First-principles data

Within r2SCAN+rVV10, tetragonal KCu<sub>2</sub>S<sub>2</sub> [I4/mmm] (wavelength: 1494, thickness: 10) is found to have a reflectivity difference ΔR between polarisations at λ = 1494 nm of 45 points.